First-principles data

an NbOI2-type monolayer of NbOFCl (F above, Cl below), relaxed from a polar start | HSE06 on r2SCAN+rVV10 geometries (remark: not checked against measurements; another form is lower than the polar one) | in-plane P_2D: 113 pC/m | voltage of the top-side vacuum with respect to the bottom-side vacuum: -1.087 V | effective charge from the dipole moment per metal atom divided by its polar displacement: 9.8 e